Simulation summary

r2SCAN gives FeNi8 [I4/mmm, no. 139] a total magnetic moment per atom of 0.96 Bohr magnetons per atom. vdW-DF-cx predicts that PbS2 [P-3m1, no. 164] has a total magnetic moment per atom of 0.00 Bohr magnetons per atom. HSE06 gives K3Na2LiAsP17 [P1, no. 1] a total magnetic moment per atom of 0.00 Bohr magnetons per atom. r2SCAN predicts that Mg4Hg2Si [P4/mmm, no. 123] has a total magnetic moment per atom of 0.00 Bohr magnetons per atom. r2SCAN predicts that Zn4GeAs4 [P1, no. 1] has a total magnetic moment per atom of 0.00 Bohr magnetons per atom. PBEsol predicts that L12 TiAl3 [Pm-3m] has a total magnetic moment per atom of 0.00 Bohr magnetons per atom. r²SCAN+U gives ilmenite-type LiTaO3 a total magnetic moment per atom of 0.00 Bohr magnetons per atom. r²SCAN+U predicts that Ho13Cr5Sb6O42 [P-1, no. 2] (remark: 4f moments left out; the magnetic order is undecided) has a total magnetic moment per atom of 0.23 Bohr magnetons per atom. r2SCAN gives RbPbNb3MoO12 [R3m, no. 160] a total magnetic moment per atom of 0.00 Bohr magnetons per atom. PBEsol predicts that Zr2N [I41/amd] has a total magnetic moment per atom of 0.00 Bohr magnetons per atom. rev-vdW-DF2 gives 2H-MoSe2 [P63/mmc] a total magnetic moment per atom of 0.00 Bohr magnetons per atom. PBEsol gives ScZr2N3 [P-3m1, no. 164] a total magnetic moment per atom of 0.00 Bohr magnetons per atom. r2SCAN gives LaVO4 [I41/a] a total magnetic moment per atom of 0.00 Bohr magnetons per atom. r2SCAN predicts that Ag3CdGa2 [P-62m, no. 189] has a total magnetic moment per atom of 0.00 Bohr magnetons per atom. r2SCAN gives Ca7ZrIrZn [Cmcm, no. 63] a total magnetic moment per atom of 0.05 Bohr magnetons per atom. r2SCAN predicts that Ga6GeAs4Te5 [Imm2, no. 44] has a total magnetic moment per atom of 0.00 Bohr magnetons per atom. r2SCAN gives Ca2Zn3Al5 [Ibam, no. 72] a total magnetic moment per atom of 0.00 Bohr magnetons per atom. r2SCAN gives Ra6IrAg [R3] a total magnetic moment per atom of 0.00 Bohr magnetons per atom. r²SCAN+rVV10 gives LuHf3NiRh3Bi4 [R3m, no. 160] a total magnetic moment per atom of 0.00 Bohr magnetons per atom. r2SCAN predicts that β-Y2Si2O7 has a total magnetic moment per atom of 0.00 Bohr magnetons per atom. r²SCAN+rVV10 gives Bi [C2/m] a total magnetic moment per atom of 0.00 Bohr magnetons per atom. r2SCAN predicts that MnCoIr4Al2 [P4/mmm, no. 123] has a total magnetic moment per atom of 0.00 Bohr magnetons per atom. r²SCANh predicts that InGa2N3 [Imm2, no. 44] has a total magnetic moment per atom of 0.00 Bohr magnetons per atom. r²SCAN+rVV10 gives Na2InAlGe4 [Cc, no. 9] a total magnetic moment per atom of 0.00 Bohr magnetons per atom.